DFT results

crystal; case; method; remark; stable charge q between the valence and conduction band edges of a-InGaZnO4 [e]
regular Ga atom (as a self-trapping site) near the interface of amorphous SiO2 on amorphous InGaZnO4; 2.0 Å into the amorphous InGaZnO4 from interface 1, at a site bonded to 4 O; r2SCAN; "one site in one model; shallow levels aren't counted"; 0.00